DFT results

Compound  Case  Functional  Remark  Isotropic ⁶⁷Zn hyperfine coupling constant [MHz]  ⁶⁷Zn hyperfine tensor eigenvalue closest to zero [MHz]  ⁶⁷Zn hyperfine principal value (intermediate in magnitude) [MHz]  ⁶⁷Zn hyperfine coupling Azz (largest-magnitude principal value) [MHz]
amorphous InGaZnO4 (a-InGaZnO4)  Zn atom (neighbours O at 1.88, 1.95 and 2.01 Å; nearest metal In at 2.99 Å; 1.8 Å from the defect) at an O vacancy (charge +1; the missing O was bonded to 3 In and 1 Zn; nearest metals Zn at 1.8 Å, In at 2.0 Å, In at 2.3 Å, In at 2.5 Å and Ga at 3.6 Å)  LAK on r2SCAN geometries  not checked against measurements; a learned potential made the glass; the isotropic part lacks core polarization; this form is never the stable one in HSE06  146  137  139  162
amorphous oxide of Ga and Zn in the atomic ratio 1:2  Zn atom (neighbours O at 1.90, 1.97, 2.03 and 2.08 Å; nearest metal Zn at 2.99 Å; 3.94 Å from the defect) at interstitial H (charge 0; as H on metal; nearest metals Zn at 1.7 Å, Zn at 1.8 Å, Zn at 1.9 Å, Zn at 2.8 Å and Zn at 3.5 Å)  LAK on r2SCAN geometries  a learned potential made the glass; the structure isn't a minimum in HSE06; the isotropic part lacks core polarization; this form is never the stable one in HSE06  -8.2  -4.7  -9.5  -10.2
amorphous oxide of Ga and Zn in the atomic ratio 1:5  Zn atom (neighbours O at 1.94, 1.95 and 2.01 Å; nearest metal Zn at 2.97 Å; 1.95 Å from the defect) at an O vacancy (charge +1; the missing O was bonded to 1 Ga and 2 Zn; nearest metals Ga at 1.8 Å, Zn at 2.0 Å, Zn at 2.7 Å, Zn at 2.8 Å and Zn at 2.8 Å)  DFT (r2SCAN)  not checked against measurements; a learned potential made the glass; the isotropic part lacks core polarization; this form is never the stable one in HSE06  60.5  53.2  56.5  71.8
amorphous multicomponent oxide with In, Ga and Zn cations in a mole ratio of 1:3:6  Zn atom (neighbours O at 1.95, 1.96, 1.96 and 2.13 Å; nearest metal Ga at 2.88 Å; 3.63 Å from the defect) at an O vacancy (charge +1; the missing O was bonded to 1 In, 2 Ga and 1 Zn; nearest metals Ga at 1.7 Å, Zn at 1.9 Å, In at 2.5 Å, Ga at 2.7 Å and Ga at 3.0 Å)  LAK on r2SCAN geometries  not checked against measurements; a learned potential made the glass; it may ionize in a larger cell; the isotropic part lacks core polarization; this form is never the stable one in HSE06  31.2  30.3  30.7  32.6
amorphous oxide of Ga and Zn in the atomic ratio 1:1  Zn atom (neighbours O at 1.92, 1.98, 1.99 and 2.05 Å; H at 1.79 Å; nearest metal Ga at 2.96 Å; 1.79 Å from the defect) at interstitial H (charge 0; as H on metal; nearest metals Zn at 1.8 Å, Zn at 1.9 Å, Zn at 2.2 Å, Zn at 2.6 Å and Zn at 2.8 Å)  HSE06 on r2SCAN geometries  a learned potential made the glass; the structure isn't a minimum in HSE06; the isotropic part lacks core polarization; this form is never the stable one in HSE06  -43.5  -26.5  -44.9  -58.9